formula & system & functional & remark & partial charge of the reacting Al atom at the transition state from Bader analysis [e] & partial charge of the reacting H atom at the transition state from Bader analysis [e] \\
\hline
a-Al$_2$O$_3$ (7.2 OH/nm²) & reaction C4H12NOSi* + H* → C4H13NOSi at a full inhibitor layer of bis(dimethylamino)dimethylsilane (bound by SiMe2(NMe2)2 + H* → SiC4H12N* + C2H7N; 1.8 per nm²), 1.11 nm² cell & r2SCAN+rVV10 & one patch of a glass that a learned potential made; the slab has a lower form & 2.59 & 0.64 \\